DFT results

Compound & Space group & Functional & Remark & Calculated smallest direct gap [eV] \\
\hline
monoclinic HoCrO$_{4}$Br & C2/m, monoclinic & hybrid DFT (HSE06) & 4f levels left out & 1.49 \\
tetragonal Tl$_{4}$NpO$_{5}$ & I4/m, tetragonal & hybrid DFT (HSE06) & - & 2.55 \\